Formula, Symmetry, Functional, Cell length a [angstrom], Lattice constant c [angstrom]
Al4 Cu1 Ni2 Pt1, P4mm, r²SCAN, 2.951, 11.66